First-principles data

Compound, Symmetry, Case, Method, Remark, Density of states within about 0.4 eV of the Fermi level [states/eV per atom]
Y₂Ni₃ZnGe₄, "P4̄m2, No. 115", -, r²SCAN, -, 0.378
VCuGa₂, "P4/mmm, No. 123", "neutral antisite gallium on the vanadium sublattice (Ga_V), 32-atom cell", LDA, -, 0.494
Y₆PdIn₂, "P6̄2m, No. 189", -, HSE06, -, 1.036
Ga5Al3N6As2, P3m1, "neutral As vacancy (next to 4 Ga), 48-atom cell", LDA, -, 0.085
Ge₄Si₁₁C, "Pm, No. 6", -, optB88-vdW, -, 0.069
Y₆GaTe₅, "C2/m, No. 12", -, r2SCAN+D3(BJ)-ATM, -, 0.420
Cr₆GaAs, "Pm3̄, No. 200", "mercury atom occupying a gallium lattice site (HgGa), 1 in 4", TM, -, 0.799
Mo₆PtAl, "P4̄m2, No. 115", -, HSEsol, -, 0.589
Ca₂PtSi, "P2₁/m, No. 11", -, vdW-DF3-opt1, -, 0.545
YbRh₂Si₂ (ytterbium rhodium silicide), "I4/mmm, No. 139", "neutral antisite silicon on the rhodium sublattice (SiRh), 25-atom cell", HSE06, -, 0.360
Ta₃Sn, "P4/mmm, No. 123", "neutral tantalum-site vacancy (VTa) (site 1 of 2), 32-atom cell", r²SCAN, -, 0.667
Ta₂WVS₈, "Imm2, No. 44", -, OFR2, -, 0.537
La₂IrGe₃, "P6/mmm, No. 191", "palladium atom occupying an iridium lattice site (PdIr), 1 in 4", GGA-PBEsol, -, 0.437
HfZr₄N₅, "I4/mmm, No. 139", "niobium atom occupying a zirconium lattice site (NbZr) (site 2 of 2), 25% Nb", LAK, "doubtful: the average over energy may be far from the value at the Fermi level itself, and can even change the other way", 0.318
Ca₃Mg₂Ga₄, "C2/m, No. 12", "neutral interstitial hydrogen (Hᵢ), 27-atom cell", N12, -, 0.456
Ba₂MgAl₃Ge₄, "P4̄m2, No. 115", "neutral germanium-site vacancy (VGe) (site 3 of 3), 30-atom cell", HSE06, -, 0.268